DFT results

- am-InGaZnO4, In atom (bonded to 6 O; 3.69 Å from the defect) at an O vacancy holding one H (charge -1; as H on metal; the missing O was bonded to 1 In, 1 Ga and 1 Zn; nearest metals In at 1.5 Å, Ga at 1.6 Å, Ga at 2.6 Å, Ga at 3.5 Å and Ga at 3.6 Å): DFT-r2SCAN (remark: such values missed their lab check, which had only other elements; a learned potential made the glass; the structure isn't a minimum in HSE06; metals trap two of the electrons, and in HSE06 such forms are almost never as stable as charge +1) quadrupole coupling C_Q of ¹¹⁵In -107 MHz, field-gradient asymmetry η 0.35
- α-quartz SiO2 in P3221, C on O's site, net spin 1 μB at charge -1 and 0 μB at charge -2: HISS (remark: such values missed their lab check) relaxation energy (charge -1, from the geometry of charge -2) 1.89 eV, relaxation energy (charge -2, from the geometry of charge -1) 2.43 eV
- amorphous HfO2 with 6.7 OH per nm², Cl atom (bonded to B; accepting an H bond from O; one of 2 alike) of intact adsorbed BCl3, coverage 0.84 per nm²: PBEsol ΔSCF on r2SCAN+rVV10 geometries (remark: its lab check passed, but had no case like this; one small patch, and a learned potential made the glass; a bond of the surface opens) core-level Cl 2p3/2 binding energy (from the vacuum level of the adsorbate-free surface, calibrated to one measured line) 203.95 eV